C (Fd-3m), Nb on C's site, charge -1, spin 1, about Td symmetry, nucleus: C with 4 C at 1.49 to 1.56 Å, 2.59 Å from the atom with the most spin, mean of 12 alike by DD-PBE0 on HSE06 geometries -> ¹³C Fermi contact term a 28.3 MHz, anisotropic ¹³C HFC A_aniso (A∥ = A_iso + 2A_aniso) 1.18 MHz, Voronoi atomic spin population ρ 0.026 electrons
amorphous indium gallium zinc oxide with an atomic ratio of In:Ga:Zn = 2:1:2, O atom (neighbours Ga at 1.89 Å (which has 5 O), Zn at 2.07 Å (3 O), Zn at 2.07 Å (4 O), Zn at 2.12 Å (5 O), Zn at 2.32 Å (4 O); 3.16 Å from the defect) at an O vacancy (charge 0; the missing O was bonded to 1 Ga and 3 Zn; nearest metals Zn at 1.2 Å, Ga at 1.9 Å, Zn at 2.3 Å, Zn at 2.6 Å and Zn at 3.6 Å), convolved with a 1 eV broadening function, energies calibrated on the observed peak of ZnO by LAK with a full core hole on r2SCAN geometries (remark: not checked against measurements; a learned potential made the glass) -> O K-edge XAS peak cross-section (1st of 2 peaks) 1.30 Mb, absolute height of the 2nd of 2 peaks in the oxygen K-edge absorption spectrum 0.72 Mb
AlN, Cd_{Al}, Q = +1, S = 1, ~C1 by PBEsol on HSE06 geometries -> integrated spin density summed over all Al sites 0.05 electrons, integrated spin density summed over all Cd sites 0.12 electrons, integrated spin density summed over all N sites 1.83 electrons
the reaction H2* → 2 H* on Rh(211) precovered with 2.2 acac per nm², 1.78 nm² cell, acac: acetylacetonate by rev-vdW-DF2 (remark: this method missed its lab check on clean surfaces' barriers) -> reverse activation barrier from the separately adsorbed products 0.66 eV, E_TS − E(gas-phase reactant) -0.19 eV
amorphous InGaO_x (In/Ga = 1/5), O atom (bonded to 3 Ga; 2.79 Å from the defect) at an O vacancy (charge +2; the missing O was bonded to 3 Ga; nearest metals Ga at 2.1 Å, Ga at 2.5 Å, Ga at 2.8 Å, Ga at 3.1 Å and Ga at 3.2 Å) by HSE06 on r2SCAN geometries (remark: such values missed their lab check; a learned potential made the glass) -> C_Q(¹⁷O) 5.70 MHz
reaction H2* → 2 H* on Ni-terminated δ-Ni2Si(100) (axes b < a < c) precovered with 13.4 Si per nm², lateral cell area: 1.05 nm² by rev-vdW-DF2 (remark: this method missed its lab check on clean surfaces' barriers) -> forward activation barrier from the adsorbed reactant 0.75 eV, E_TS − E(gas-phase reactant) 0.67 eV
bare monoclinic HfO2(-111), N atom (in C2H6N; bonded to 2 C, and to Hf of the surface; N-C 1.45 to 1.46 Å, N-surface Hf 2.14 Å) of the adsorbed product of the step Hf(NMe2)3* → Hf(NMe2)2* + NMe2* (earlier: Hf(NMe2)4 dissociates at its bond to NMe2), coverage 0.76 per nm² by HSE06 ΔSCF on r2SCAN+rVV10 geometries (remark: its lab check passed, but had no case like this; the product may have lower forms) -> N 1s core ionization energy (relative to the vacuum level of the surface with no adsorbate, calibrated using one experimental peak) 402.17 eV
AlEt3 adsorbed on hydroxylated bixbyite In2O3(111), with 3.4 bridging OH per nm², coverage 0.56 per nm², reacted: split into AlC4H10 (on O) and C2H5 (on O), 1 Al-C bond opened by RPBE-D3//r2SCAN+rVV10 (remark: not checked against measurements; electrons probably enter the slab's conduction band, so it's sensitive to the cell and method; counts from the monomer, though the vapour can be largely dimers; other products may be lower) -> reactive chemisorption energy, gas-phase reference (negative = exothermic) -2.84 eV
(0001)-oriented LaF3 surface, ligand transfer F* + MoO2Cl2 → Cl* + MoO2FCl, which hands Cl to a top La atom (originally bonded to 9 F), A = 1.33 nm² per surface cell by HSE06-D3(BJ)//r2SCAN+rVV10 (remark: not checked against measurements; other bonds change too) -> ΔE_rxn (separated reactants → separated products) -0.14 eV, ΔE_rxn (separated reactants → adsorbed products, before desorption) -1.52 eV, E_des(product) 1.38 eV
hexagonal Pd2Si (No. 189), vacancy-mediated bismuth diffusion, substitutional on the Pd site, paired with a Pd vacancy, chemical potentials limited by the elemental phases or spontaneous vacancy formation, competing compounds neglected by DFT (r2SCAN) (remark: this method missed its lab check; diffusion in real samples may be far faster) -> E_a for diffusion, equilibrium c_v, Pd-rich 2.36 eV, E_a for diffusion, equilibrium c_v, Si-rich 1.33 eV
hydroxylated α-Al2O3(1-102), with 4.1 terminal OH and 4.1 bridging OH per nm², after adsorbing 3.3 HF per nm², removal of one surface atom as H2O(g), A = 1.22 nm² per surface cell by r2SCAN+rVV10 (remark: not checked against measurements; an upper bound; the starting surface has a lower form) -> ΔE_removal at the most favorable site found, with any ligands drawn from the surface 1.78 eV
gas-phase dissociative ionization e⁻ + SbCl3(OMe2) → SbCl2(OMe2) + Cl⁺ + 2 e⁻ by r2SCAN-D4//ωB97X-D3(BJ) (remark: not checked against measurements) -> thermodynamic threshold energy at 0 K 16.47 eV
polar orthorhombic (Pca21) HfO2 with Er on 6.25% of the cation sites and compensating vacancies on 1.56% of the O sites, uniform switching with polar-spacer interchange, (001) film, ε_biax = 0%, one quasirandom Hf30Er2O63 cell by r2SCAN+rVV10 (remark: not checked against measurements) -> polarization switching barrier 66.8 meV per formula unit, total energy change on polarization reversal with the dopant configuration frozen 15.7 meV per formula unit, spontaneous polarization P_s (half the switched charge along c) 49.9 μC cm⁻²
amorphous indium gallium zinc oxide with an atomic ratio of In:Ga:Zn = 2:3:1, 13 O atoms (those within 4 Å of the defect) at an O vacancy (charge +2; the missing O was bonded to 1 In and 2 Ga; nearest metals Ga at 2.2 Å, In at 2.2 Å, Ga at 2.8 Å, Zn at 3.0 Å and In at 3.1 Å) by DFT (r2SCAN) (remark: not checked against measurements; a learned potential made the glass; without the cell's charged background, about 0.2 eV higher per unit of positive charge) -> mean O 1s binding energy shift in the initial-state approximation, relative to the same atoms without the defect 0.01 eV
clean (010)-oriented NiSi surface (Pnma convention, b shorter than a and c), surface Si atom (bonded to 4 Ni and Si, and to N of the adsorbate; 0.1 Å above the adsorbate-free surface's top heavy atom; one of 2 alike) beside reacted Ta(NMe2)5 (split into C8H24N4Ta (on Ni and Si) and C2H6N (on Ni and Si)), 0.44 nm⁻² coverage by r2SCAN ΔSCF on r2SCAN+rVV10 geometries (remark: its lab check passed, but had no case like this; the thin slab distorts; the surface is metastable, as it has a lower form; other products may be lower) -> E_B(Si 2p3/2) (E_F = 0, calibrated to one experimental line) 99.88 eV, Si 2p3/2 CLS relative to the substrate component 0.31 eV, initial-state Si 2p3/2 chemical shift referenced to the substrate signal 0.28 eV, Si 2p3/2 final-state shift vs. the substrate line 0.03 eV
Pt(111)/Pca2_1-Hf0.5Zr0.5O2(111)/Pt(111) junction in short circuit, 6 cation planes thick, ordered alloy, fcc Pt strained to fit the film, abrupt single-domain model, polarization counted from cubic fluorite, with 1 O removed for each outermost cation at its top interface, polarized toward the top interface, planes counted from the interface that the polarization points away from by r2SCAN+rVV10 (remark: not checked against measurements; an electrode reconstructed; the film became polar in the plane at an interface) -> out-of-plane polar cation–anion displacement δ_z in cation plane 1 0.07 Å, out-of-plane polar cation–anion displacement δ_z in cation plane 2 0.12 Å, out-of-plane polar cation–anion displacement δ_z in cation plane 3 0.12 Å, out-of-plane polar cation–anion displacement δ_z in cation plane 4 0.12 Å, out-of-plane polar cation–anion displacement δ_z in cation plane 5 0.10 Å